With DFT-PBEsol, we obtain for the neutral V_Br defect in tetragonal Cs2N3Br [P4/mbm] (24-atom cell, from the pure elements) an E_f of 4.16 eV. Calculations on a (110) film of Nb5Pd4As4 (about 7 Å thick, with Pt for the outermost Pd) with DFT-HSE06 yield a calculated E_gap of 0.00 eV. Calculations on BiSbSSe2 [Pm] with DFT (LDA) yield a cell volume per atom of 25.5 Å³/atom. Calculations on the I_Te defect (site 2 of 4) in monoclinic AuGa5Te8 [C2] (1 in 16) with N12 yield a calculated occupied-unoccupied gap of 0.000 eV. Calculations on the (0001) surface plane of rhombohedral Ag2Al3 [R-3m] (10.8 Å film) with r2SCAN+D4 yield a calculated E_gap of 0.00 eV. Calculations on the (001) surface plane of cubic RuSeTe [P2_13] (6.2 Å film) with DFT-r2SCAN yield an IP of 4.96 eV. With DFT-HSE06, we obtain for the S_P defect (site 5 of 5) in monoclinic Ga2AlB2P5 [Cm] (10% S) a calculated largest Eg near the Fermi energy of 1.233 eV and a calculated occupied-unoccupied gap of 0.000 eV. Calculations on the Ta_Hf defect in tetragonal Hf4RuRh3 [I4/mmm] (1 in 16) with DFT (LDA) (remark: doubtful: it includes the strain energy of another functional's geometry) yield an energy of substitution of 1.27 eV. Calculations on the neutral Sn_Ge defect in tetragonal Sn3GeSi2 [I-4m2] (30-atom cell, from the pure elements) with DFT-PBEsol yield an E_f of 0.13 eV. Calculations on the Cl_S defect (site 2 of 3) in triclinic ordered ReS1.5Te0.5 [P-1] (1 in 18) with r2SCAN+D3(BJ) yield an energy of substitution of 1.67 eV. With SevenNet-0 (machine-learned potential), we obtain for trigonal AuAgCuIn [P3m1] a cell volume per atom of 17.9 Å³/atom. With vdW-DF-C09, we obtain for a freestanding sheet of hexagonal CaC12 [P6/mmm] (1 layer) a formation enthalpy of 0.13 eV/atom. Calculations on the Sr_Ca defect in orthorhombic Ca2PdZn7 [C222] (1 in 6) with DFT-r2SCAN (remark: doubtful) yield a D(E) averaged from about 0.4 eV below to about 0.4 eV above EF of 0.375 states/eV per atom. With DFT-HSE06, we obtain for keatite (silica) a unit cell dimension a of 7.496 Å and a lattice parameter c of 9.105 Å. In experiments on it, a = 7.456, c = 8.604 Å (keatite, tetragonal). With PET-OMat-S (machine-learned potential), we obtain for triclinic PtCu5Ni [P1] an incompressibility of 165 GPa. Calculations on LaMnAl3 [Pm-3m] with PET-OMat-S (machine-learned potential) yield a cell volume per atom of 19.8 Å³/atom. Calculations on the Sb_Ni defect in rutile nickel fluoride (1 in 8) with DFT-PBEsol (remark: doubtful: the moment doesn't fit the electron count, so bands are partly filled on this k-mesh) yield a net μ_spin per cell of 1.684 μB and a highest spin magnetic moment among all atomic sites of 1.549 μB. Calculations on monoclinic ordered MoS1.4Se0.2Te0.4 [Cm] with HSE06+D3(BJ) yield an electron effective mass m* of 0.65 mₑ. Calculations on cubic Sr3GaO [Pm-3m] with MACE-MPA-0 (machine-learned potential) yield a Hill shear modulus of 26.38 GPa, a VRH Young's modulus of 63.86 GPa, an elastic stiffness coefficient c11 of 62.32 GPa, an elastic stiffness coefficient c12 of 23.94 GPa, an elastic stiffness coefficient c44 of 32.66 GPa and an isotropic Poisson ratio (VRH) of 0.210. Calculations on orthorhombic Cu3AgTiTe4 [I222] with DFT-r2SCAN yield a cell volume per atom of 25.0 Å³/atom. Calculations on a freestanding sheet of monoclinic Sb2STe2 [Pm] (2 layers) with rVV10 yield an energy of cleavage of 0.43 J m-2. Calculations on SnGe4Si [Cm] with DFT-PBEsol yield a cell volume per atom of 24.1 Å³/atom. With DFT-PBEsol, we obtain for tetragonal ordered Ba0.5Ca0.5MoO4 [I-4] (remark: doubtful) a direction-averaged hole mass mh (harmonic mean) of 2.458 mₑ. Calculations on monoclinic InGa5N5As [Cm] with DFT-PBEsol yield a D(E) averaged from about 0.4 eV below to about 0.4 eV above EF of 0.054 states/eV per atom.